Simulation summary

According to r2SCAN+SOC, mobile electrons in orthorhombic InGaN2 (space group Pmc2_1, #26) has a S (300 K, doping 1e+18 cm⁻³) of -208 μV/K and a S (300 K, doping 1e+19 cm⁻³) of -70 μV/K.
At the r2SCAN+SOC level, holes in ZnMo2O7 (space group P21) shows a S (300 K, doping 1e+18 cm⁻³) of 707 μV/K, a S (300 K, doping 1e+19 cm⁻³) of 509 μV/K, a S (300 K, doping 1e+20 cm⁻³) of 311 μV/K and a S (300 K, doping 1e+21 cm⁻³) of 122 μV/K.
At the HSE06+SOC level, mobile electrons in tetragonal RbNaO (space group P4/nmm, #129) shows a S (300 K, doping 1e+18 cm⁻³) of -356 μV/K, a S (300 K, doping 1e+19 cm⁻³) of -170 μV/K and a S (300 K, doping 1e+20 cm⁻³) of -49 μV/K.
According to HSE06+SOC, electrons in TlNbOBr4 (space group C2) has a S (300 K, doping 1e+18 cm⁻³) of -579 μV/K, a S (300 K, doping 1e+19 cm⁻³) of -380 μV/K, a S (300 K, doping 1e+20 cm⁻³) of -183 μV/K and a S (300 K, doping 1e+21 cm⁻³) of -29 μV/K.
According to HSE06+SOC, holes in beta-MgMoO4 (space group C2/m) (remark: The holes are so heavy that they may hop rather than move in bands, which the calculation assumes) has a S (300 K, doping 1e+18 cm⁻³) of 724 μV/K, a S (300 K, doping 1e+19 cm⁻³) of 526 μV/K, a S (300 K, doping 1e+20 cm⁻³) of 329 μV/K and a S (300 K, doping 1e+21 cm⁻³) of 139 μV/K.
At the r2SCAN+SOC level, mobile electrons in hexagonal BaCa2Y6O12 (space group P-6, #174) shows a S (300 K, doping 1e+18 cm⁻³) of -544 μV/K, a S (300 K, doping 1e+19 cm⁻³) of -348 μV/K, a S (300 K, doping 1e+20 cm⁻³) of -169 μV/K and a S (300 K, doping 1e+21 cm⁻³) of -13 μV/K.
According to r2SCAN+SOC, mobile electrons in rhombohedral Sr6CaHf(BO3)6 (space group R-3, #148) has a S (300 K, doping 1e+18 cm⁻³) of -510 μV/K, a S (300 K, doping 1e+19 cm⁻³) of -315 μV/K, a S (300 K, doping 1e+20 cm⁻³) of -145 μV/K and a S (300 K, doping 1e+21 cm⁻³) of -56 μV/K.
According to r2SCAN+SOC, valence-band holes in cubic yttrium oxide has a S (300 K, doping 1e+18 cm⁻³) of 766 μV/K, a S (300 K, doping 1e+19 cm⁻³) of 568 μV/K, a S (300 K, doping 1e+20 cm⁻³) of 369 μV/K and a S (300 K, doping 1e+21 cm⁻³) of 168 μV/K.
At the r2SCAN+SOC level, mobile electrons in rhombohedral potassium lanthanum sulfide (space group R-3m, #166) shows a S (300 K, doping 1e+18 cm⁻³) of -557 μV/K, a S (300 K, doping 1e+19 cm⁻³) of -360 μV/K, a S (300 K, doping 1e+20 cm⁻³) of -174 μV/K and a S (300 K, doping 1e+21 cm⁻³) of -50 μV/K.
At the HSE06+SOC level, valence-band holes in monoclinic Ag2BiScS4 (space group P2/m, #10) shows a S (300 K, doping 1e+18 cm⁻³) of 367 μV/K, a S (300 K, doping 1e+19 cm⁻³) of 186 μV/K, a S (300 K, doping 1e+20 cm⁻³) of 109 μV/K and a S (300 K, doping 1e+21 cm⁻³) of 48 μV/K.
At the HSE06+SOC level, mobile electrons in orthorhombic BaSrGe (space group Pnma, #62) shows a S (300 K, doping 1e+18 cm⁻³) of -308 μV/K, a S (300 K, doping 1e+19 cm⁻³) of -134 μV/K and a S (300 K, doping 1e+20 cm⁻³) of -43 μV/K.
According to r2SCAN+SOC, mobile electrons in delta′-strontium metasilicate has a S (300 K, doping 1e+18 cm⁻³) of -388 μV/K, a S (300 K, doping 1e+19 cm⁻³) of -198 μV/K and a S (300 K, doping 1e+20 cm⁻³) of -61 μV/K.
According to HSE06+SOC, valence-band holes in CsCl-type LiAg has a S (300 K, doping 1e+18 cm⁻³) of -2 μV/K, a S (300 K, doping 1e+19 cm⁻³) of -2 μV/K, a S (300 K, doping 1e+20 cm⁻³) of -2 μV/K and a S (300 K, doping 1e+21 cm⁻³) of -3 μV/K.
At the r2SCAN+SOC level, valence-band holes in trigonal Ca3Cu2Zn2P4 (space group P-3m1, #164) (remark: The undoped crystal's own electrons and holes change the coefficient by 10 μV/K or more up to 10¹⁸ per cm³ at 300 K, up to 10¹⁹ at 600 K and up to 10²⁰ at 900 K, and the second set's often at heavier doping and lower temperature too. Those values hang on the gap, and on giving electrons and holes the same relaxation time. r2SCAN usually makes a gap too narrow. HSE06 gives these bands a gap of 0.64 eV) shows a S (300 K, doping 1e+18 cm⁻³) of 279 μV/K, a S (300 K, doping 1e+19 cm⁻³) of 239 μV/K and a S (300 K, doping 1e+20 cm⁻³) of 76 μV/K.
According to r2SCAN+SOC, holes in PrAlO3 (space group Pm-3m) has a S (300 K, doping 1e+18 cm⁻³) of 642 μV/K, a S (300 K, doping 1e+19 cm⁻³) of 444 μV/K, a S (300 K, doping 1e+20 cm⁻³) of 252 μV/K and a S (300 K, doping 1e+21 cm⁻³) of 97 μV/K.
According to HSE06+SOC, electrons in BeCdSn2P4 (space group I-4) has a S (300 K, doping 1e+18 cm⁻³) of -407 μV/K, a S (300 K, doping 1e+19 cm⁻³) of -218 μV/K, a S (300 K, doping 1e+20 cm⁻³) of -77 μV/K and a S (300 K, doping 1e+21 cm⁻³) of -52 μV/K.